DFT results

LiReO2F4 (P-421m) was studied in DFT-r2SCAN, where its r2SCAN gap without the coupling equals 3.78 eV.